Calculated properties

Crystal  Space group  System  Functional  Remark  Result
Ag22Cu8MoSe4Ta8Te36Ti  P-4, No. 81  -  r²SCAN+rVV10  -  cell volume per atom 29.6 Å^3/atom
Ag7Ga7RhS12Te4Zn  P1, No. 1  -  HSE06  -  calculated VBM–CBM gap 1.22 eV
BaSrC3  P21/m  -  HSE06  -  calculated minimum direct band gap 1.12 eV; calculated band gap in the presence of spin-orbit coupling 1.00 eV
AlLaLi2O4  P3_121, No. 152  -  HSE06  -  magnetization M 0.00 μB/atom
kesterite copper cadmium germanium sulfide  -  -  r²SCAN+rVV10  -  magnetization M 0.00 μB/atom
BrDyO  P4/nmm, No. 129  -  r2SCAN  -  formation enthalpy -3.27 eV atom⁻¹
Ir2PTb  P2_1/c, No. 14  (102)-oriented surface  r2SCAN  -  surface energy 1.52 J m-2
InNi4Sn3  Pmmn, No. 59  (012)-oriented surface, slab: large  r2SCAN  -  H adsorption energy (r2SCAN) -0.43 eV
BaMg2N6SrTa2  Pmmn, No. 59  -  PBEsol  -  bulk modulus B 134 GPa
LuPdSc  Pnma, No. 62  -  r2SCAN  -  formation enthalpy -0.67 eV atom⁻¹
Ag4Al2CuF12  P-1, No. 2  -  r²SCAN+rVV10  -  cell volume per atom 11.9 Å^3/atom
BeCuGaHgTe4  I-4, No. 82  (110)-oriented surface  r²SCAN+rVV10  -  surface energy 0.44 J m-2
AlB6Ti2  P6/mmm, No. 191  (11-21)-oriented surface, slab: large  BEEF-vdW, on RPBE's structures  -  energy of adsorption E_ad of chlorine at the BEEF-vdW level -1.67 eV; OH adsorption energy (BEEF-vdW) -1.38 eV; chlorine adsorption energy minus OH adsorption energy calculated with the BEEF-vdW functional -0.28 eV
La2AsP  R-3m  -  r²SCAN+rVV10  -  theoretical density 5.58 g/cm³; energy relative to the most stable decomposition products 2 meV per atom; cohesive energy of the solid 5.59 eV atom⁻¹; DOS at E_F 0.02 per eV per atom
AgMo3O10  P2/c, No. 13  -  HSE06  -  cell volume per atom 14.3 Å^3/atom
Cu6In6Sr  Immm, No. 71  (100)-oriented surface  r2SCAN  -  electron work function 3.75 eV
N3ReV  Cmcm, No. 63  (010)-oriented surface  r2SCAN  -  electron work function 5.90 eV
NiPt2Sb3  P63/mmc  (10-10) surface  r2SCAN  -  H adsorption energy (r2SCAN) -0.25 eV; S adsorption energy (r2SCAN) -0.39 eV; hydrogen adsorption energy minus sulfur adsorption energy with the r2SCAN meta-GGA functional 0.14 eV
InPt4Sm  F-43m, No. 216  (111)-oriented surface  r2SCAN  -  surface energy 1.39 J m-2
BNOSr  P2_1/c, No. 14  (10-2)-oriented surface  DD-RSH-CAM, as a correction to r²SCAN  about 0.6 eV less on a face of like energy  DD-RSH-CAM electron affinity 0.18 eV; IP (DD-RSH-CAM, most stable surface) 6.14 eV
Ga2Ir5La2  R-3m, No. 166  -  r2SCAN  -  theoretical density 14.04 g/cm³; energy relative to the most stable decomposition products -1 meV per atom; cohesive energy of the solid 6.23 eV atom⁻¹; DOS at E_F 0.59 per eV per atom
Mo4TaTi  Cmmm, No. 65  (131)-oriented surface  r2SCAN  -  electron work function 4.62 eV
AcO3Ti  Pm-3m, No. 221  -  r2SCAN  -  theoretical density 8.42 g/cm³; energy relative to the most stable decomposition products 5 meV per atom; cohesive energy of the solid 6.84 eV atom⁻¹; DOS at E_F 0.35 per eV per atom
Mn3Si4W  R3, No. 146  -  r2SCAN  -  largest atomic magnetic moment 2.52 Bohr magnetons; saturation magnetisation μ_0M_s 0.82 T; absolute value of the spin polarization at E_F 6 %; E(lowest non-FM order) − E(FM) 32 meV per magnetic atom